r2SCAN+rVV10 predicts that an F atom (in F3Si; bonded to Si; one of 3 alike) of reacted SiF4 (split into CH3F3Si (with CH3 from the slab, with no bond to the surface) and F (on Si)) on α-cristobalite SiO2(101) with 2.4 OSiMe3 and 2.4 OH per nm² (coverage 0.61 per nm²) (remark: one of several forms of this termination; other products may be lower) has a bond length F-Si of 1.58 Å and a height above the adsorbate-free surface's top heavy atom of 1.6 Å.
r2SCAN+rVV10 gives a surface F atom (bonded to Si; level with the surface's top heavy atom; one of 8 alike) of F–Si(100)(2×1) with one Si–F bond per dimer atom a bond length F-Si of 1.60 Å.